{"compound": "gaseous Fe(CO)3(CNMe)⁻", "system": "doublet, anion of: tricarbonyl(methyl isocyanide)iron", "method": "ωB97X-D3(BJ)", "minimum Fe–C distance between central atom and ligand [angstrom]": 1.780, "longest Fe(center)–C(ligand) distance [angstrom]": 1.794, "minimum C-Fe-C angle [°]": 99, "∠(C–Fe–C)_max [°]": 122}
{"compound": "gaseous FeCp(CO)⁺", "system": "quintet, cation of: carbonyl(cyclopentadienyl)iron", "method": "ωB97X-D3(BJ)", "remark": "a ground state's spin is unsure", "minimum Fe–C distance between central atom and ligand [angstrom]": 2.131, "longest Fe(center)–C(ligand) distance [angstrom]": 2.236, "angle at Fe between C and the center of the Cp ring [°]": 176}
{"compound": "gaseous FeCpH", "system": "name: (cyclopentadienyl)hydridoiron", "method": "ωB97X-D3(BJ)", "minimum Fe–C distance between central atom and ligand [angstrom]": 2.231, "longest Fe(center)–C(ligand) distance [angstrom]": 2.309, "central atom–ligand distance d(Fe–H) [angstrom]": 1.624, "cyclopentadienyl–iron–hydrogen angle [°]": 178}
{"compound": "gaseous Fe(C2H4)(CO)3⁺", "system": "quartet, cation of: tricarbonyl(ethylene)iron", "method": "ωB97X-D3(BJ)", "remark": "a ground state's spin is unsure", "minimum Fe–C distance between central atom and ligand [angstrom]": 2.019, "longest Fe(center)–C(ligand) distance [angstrom]": 2.296, "minimum C-Fe-C angle [°]": 108, "∠(C–Fe–C)_max [°]": 109, "smallest C-Fe-C2H4 angle [degrees]": 109, "largest C-Fe-C2H4 angle [degrees]": 113}
{"compound": "gaseous FeCpCl(CO)⁻", "system": "quartet, anion of: carbonylchloro(cyclopentadienyl)iron", "method": "ωB97X-D3(BJ)", "remark": "a ground state's spin is unsure", "minimum Fe–C distance between central atom and ligand [angstrom]": 1.814, "longest Fe(center)–C(ligand) distance [angstrom]": 2.568, "Fe–Cl interatomic distance [angstrom]": 2.376, "C–Fe–Cl valence angle [°]": 105, "angle at Fe between C and the center of the Cp ring [°]": 129, "angle at Fe between Cl and the center of the Cp ring [°]": 125}
{"compound": "gaseous Fe(CO)4(NCMe)⁻", "system": "doublet, in loosely held pieces, anion of: (acetonitrile)tetracarbonyliron", "method": "ωB97X-D3(BJ)", "closest Fe-C distance [angstrom]": 1.770, "Fe–N interatomic distance [angstrom]": 6.518}
{"compound": "gaseous Fe(CO)3⁺", "system": "quartet, cation of: tricarbonyliron", "method": "ωB97X-D3(BJ)", "minimum Fe–C distance between central atom and ligand [angstrom]": 1.992, "longest Fe(center)–C(ligand) distance [angstrom]": 2.092, "minimum C-Fe-C angle [°]": 96, "∠(C–Fe–C)_max [°]": 157}
{"compound": "gaseous FeCp(CO)2⁺", "system": "triplet, cation of: dicarbonyl(cyclopentadienyl)iron", "method": "ωB97X-D3(BJ)", "minimum Fe–C distance between central atom and ligand [angstrom]": 1.915, "longest Fe(center)–C(ligand) distance [angstrom]": 2.192, "∠C–Fe–C [°]": 104, "angle at Fe between C and the center of the Cp ring [°]": 128}